{"compound": "orthorhombic CoTm₂BaO₅", "space_group": "Pnma, No. 62", "method": "r2SCAN+U", "mean atoms-in-molecules (AIM) charge on Ba [e]": 1.53, "mean atoms-in-molecules (AIM) charge on Tm [e]": 2.16, "mean atoms-in-molecules (AIM) charge on Co [e]": 1.26, "mean atoms-in-molecules (AIM) charge on O [e]": -1.42}
{"compound": "hexagonal AlBC", "space_group": "P6̄m2, No. 187", "method": "r²SCAN", "mean atoms-in-molecules (AIM) charge on Al [e]": 0.87, "mean atoms-in-molecules (AIM) charge on B [e]": 1.93, "mean atoms-in-molecules (AIM) charge on C [e]": -2.80}
{"compound": "monoclinic InIr₂Sr₂", "space_group": "C2/c, No. 15", "method": "r²SCAN", "mean atoms-in-molecules (AIM) charge on Sr [e]": 1.33, "mean atoms-in-molecules (AIM) charge on Ir [e]": -1.38, "mean atoms-in-molecules (AIM) charge on In [e]": 0.10}
{"compound": "hexagonal Al₂CoTa₆", "space_group": "P6̄2m, No. 189", "method": "r²SCAN", "mean atoms-in-molecules (AIM) charge on Ta [e]": 0.35, "mean atoms-in-molecules (AIM) charge on Co [e]": -1.64, "mean atoms-in-molecules (AIM) charge on Al [e]": -0.24}